Computed values

crystal  space group  case  theory  remark  result
Ti  P63/mmc  1/3[2-1-10](0001) slip  PBEsol on r²SCAN geometries  not checked against measurements  unstable stacking energy, atoms relaxed only perpendicular to the fault plane 480 mJ/m²
BN  F-43m  1/2[1-10](111) slip, shuffle set, free-hole concentration of 2×10²⁰ cm⁻³  PBEsol on r²SCAN geometries  not checked against measurements  unstable stacking energy, atoms relaxed only perpendicular to the fault plane 7064 mJ/m²
Cu3Au  Pm-3m  slip by 1/2[1-10] on (111), between atomic planes 2.16 Å apart  PBEsol on r²SCAN geometries  not checked against measurements  unstable stacking-fault energy, also relaxed sideways 302 mJ/m²
V  Im-3m  1/2[1-11](110) slip, 2% biaxial tensile strain in the plane  LDA on r²SCAN geometries  not checked against measurements  unstable stacking energy, atoms relaxed only perpendicular to the fault plane 815 mJ/m²
InP  F-43m  slip by 1/2[1-10] on (111), in the shuffle set, under 3% tensile strain along the plane's normal, counting the work against that constant stress  PBEsol on r²SCAN geometries  not checked against measurements  unstable stacking energy, atoms relaxed only perpendicular to the fault plane 914 mJ/m²
CdS  F-43m  slip by 1/2[110] on (001), between atomic planes 1.47 Å apart  LDA on r²SCAN geometries  not checked against measurements  unstable stacking-fault energy, also relaxed sideways 1210 mJ/m²
RuAl  Pm-3m  [001](110) slip, ε⊥ = −3% (tension positive), energies as enthalpies at the resulting constant normal stress  DFT (r2SCAN)  not checked against measurements; this method probably overstates the magnetism; the true top may lie between two points  unstable stacking-fault energy, also relaxed sideways 1247 mJ/m²; normalised shear displacement at the peak of the γ-line, relaxed laterally and along the normal 0.3
Nb  Im-3m  1/2[1-11](110) slip  PBEsol on r²SCAN geometries  not checked against measurements  unstable stacking energy, atoms relaxed only perpendicular to the fault plane 706 mJ/m²
NiAl  Pm-3m  slip by 1/2[1-11] on (110), under 2% tensile biaxial strain in the plane  PBEsol on r²SCAN geometries  not checked against measurements  unstable stacking energy, atoms relaxed only perpendicular to the fault plane 881 mJ/m²; generalised stacking fault energy at complete slip, with relaxation restricted to the normal direction 802 mJ/m²
MoSi2  I4/mmm  slip by 1/2[1-11] on (110), between atomic planes 2.26 Å apart  RPBE on r²SCAN geometries  not checked against measurements  unstable stacking energy, atoms relaxed only perpendicular to the fault plane 2209 mJ/m²
Zn  P63/mmc  1/3[-12-10](10-11) slip  PBEsol on r²SCAN geometries  not checked against measurements  unstable stacking-fault energy, also relaxed sideways 489 mJ/m²
Os  P63/mmc  1/3[-12-10](10-10) slip, 2% biaxial tensile strain in the plane  DFT (r2SCAN)  not checked against measurements  unstable stacking energy, atoms relaxed only perpendicular to the fault plane 1708 mJ/m²; normalized displacement at the GSFE curve maximum, with atoms relaxed only normal to the fault plane 0.44; theoretical shear strength from the maximum slope of the γ-surface slip path, with relaxation only perpendicular to the slip plane 24.40 GPa
ZnS  F-43m  1/2[1-10](111) slip, shuffle-set slip, 10×10²⁰ conduction electrons per cubic centimeter  PBEsol on r²SCAN geometries  not checked against measurements  unstable stacking-fault energy, also relaxed sideways 638 mJ/m²
GaP  F-43m  1/2[1-10](111) slip, shuffle set, 3% compressive strain normal to the slip plane, including work against the constant normal stress  PBEsol on r²SCAN geometries  not checked against measurements  unstable stacking energy, atoms relaxed only perpendicular to the fault plane 1378 mJ/m²
C  Fd-3m  1/2[1-10](111) slip, shuffle-set slip, 2×10²⁰ conduction electrons per cubic centimeter  HSE06 on r²SCAN geometries  not checked against measurements  unstable stacking energy, atoms relaxed only perpendicular to the fault plane 9860 mJ/m²
TiSi2  P6222  slip by [0001] on (01-10), between atomic planes 0.66 Å apart  PBEsol on r²SCAN geometries  not checked against measurements  unstable stacking energy, atoms relaxed only perpendicular to the fault plane 2768 mJ/m²
SiC  P63mc  1/3[-12-10](10-10) slip, interlayer distance across the slip plane: 1.78 Å  DFT (r2SCAN)  not checked against measurements  unstable stacking energy, atoms relaxed only perpendicular to the fault plane 4264 mJ/m²; normalized displacement at the GSFE curve maximum, with atoms relaxed only normal to the fault plane 0.5; theoretical shear strength from the maximum slope of the γ-surface slip path, with relaxation only perpendicular to the slip plane 45.34 GPa
Ag3Sn  Pmmn  slip by [010] on (201), between atomic planes 1.70 Å apart, axes b < c < a  RPBE on r²SCAN geometries  not checked against measurements  unstable stacking energy, atoms relaxed only perpendicular to the fault plane 563 mJ/m²
PdGe  Pnma  [010](001) slip, spacing of the two atomic layers either side of the cut: 0.98 Å, lattice constants in the order b < a < c  PBEsol on r²SCAN geometries  not checked against measurements  unstable stacking-fault energy, also relaxed sideways 948 mJ/m²
GaAs  F-43m  1/2[1-10](111) slip, shuffle set, free-hole concentration of 10×10²⁰ cm⁻³  HSE06 on r²SCAN geometries  not checked against measurements; the cell has little or no gap  unstable stacking-fault energy, also relaxed sideways 1206 mJ/m²
AlSb  F-43m  slip by 1/2[1-10] on (111), in the shuffle set, with 2×10²⁰ free electrons per cm³  HSE06 on r²SCAN geometries  not checked against measurements  unstable stacking energy, atoms relaxed only perpendicular to the fault plane 960 mJ/m²
Al  Fm-3m  slip by 1/6[11-2] on (111), under 3% tensile strain along the plane's normal, counting the work against that constant stress  DFT (r2SCAN)  not checked against measurements  unstable stacking energy, atoms relaxed only perpendicular to the fault plane 179 mJ/m²; normalized displacement at the GSFE curve maximum, with atoms relaxed only normal to the fault plane 0.63; theoretical shear strength from the maximum slope of the γ-surface slip path, with relaxation only perpendicular to the slip plane 2.76 GPa; generalised stacking fault energy at complete slip, with relaxation restricted to the normal direction 135 mJ/m²
InN  P63mc  1/3[1-100](0001) slip, glide set, εxx = εyy = +2% with z along the slip-plane normal  DFT (r2SCAN)  not checked against measurements  unstable stacking energy, atoms relaxed only perpendicular to the fault plane 1344 mJ/m²; normalized displacement at the GSFE curve maximum, with atoms relaxed only normal to the fault plane 0.5; theoretical shear strength from the maximum slope of the γ-surface slip path, with relaxation only perpendicular to the slip plane 20.45 GPa; generalised stacking fault energy at complete slip, with relaxation restricted to the normal direction 112 mJ/m²
CoAl  Pm-3m  1/2[1-11](110) slip, 2% biaxial tensile strain in the plane  PBEsol on r²SCAN geometries  not checked against measurements  unstable stacking energy, atoms relaxed only perpendicular to the fault plane 1418 mJ/m²; generalised stacking fault energy at complete slip, with relaxation restricted to the normal direction 1372 mJ/m²